Within r²SCAN+rVV10, MgSb6 (P-31m) is found to have a D_calc of 5.14 g/cc, an energy above the lowest-energy combination of other phases of 184 meV atom⁻¹, a crystal binding energy relative to isolated atoms of 2.59 eV atom⁻¹ and a DOS(E_F) of 0.21 per eV per atom.
Within r2SCAN meta-GGA, Mn4Ni9Hg6 (P4/m) is found to have a D_calc of 11.71 g/cc, an energy above the lowest-energy combination of other phases of 165 meV atom⁻¹, a crystal binding energy relative to isolated atoms of 3.02 eV atom⁻¹ and a DOS(E_F) of 0.39 per eV per atom.
Within r2SCAN meta-GGA, TiTaC (P2_1/m) is found to have a D_calc of 9.89 g/cc, an energy above the lowest-energy combination of other phases of 36 meV atom⁻¹, a crystal binding energy relative to isolated atoms of 7.45 eV atom⁻¹ and a DOS(E_F) of 0.72 per eV per atom.
Within r2SCAN meta-GGA, Na5InO4 (Pmmn) is found to have a D_calc of 3.21 g/cc, an energy above the lowest-energy combination of other phases of 6 meV atom⁻¹ and a crystal binding energy relative to isolated atoms of 3.48 eV atom⁻¹.
PtSnOsTe2S (P2_1) was studied in r2SCAN meta-GGA, where its D_calc equals 10.35 g/cc, its energy above the lowest-energy combination of other phases equals 110 meV atom⁻¹ and its crystal binding energy relative to isolated atoms equals 4.40 eV atom⁻¹.
Ba7CuAl17Se32 (P1) was studied in r2SCAN meta-GGA, where its D_calc equals 4.09 g/cc, its energy above the lowest-energy combination of other phases equals 45 meV atom⁻¹ and its crystal binding energy relative to isolated atoms equals 4.20 eV atom⁻¹.
Y2Se3 (Fddd) was studied in r²SCAN+rVV10, where its D_calc equals 4.81 g/cc, its energy above the lowest-energy combination of other phases equals -73 meV atom⁻¹ and its crystal binding energy relative to isolated atoms equals 5.55 eV atom⁻¹. In experiments on it, the density is 5.13 g/cm³.
Within r2SCAN meta-GGA, YSc2O4 (Pnma) is found to have a D_calc of 4.98 g/cc and an energy above the lowest-energy combination of other phases of 66 meV atom⁻¹.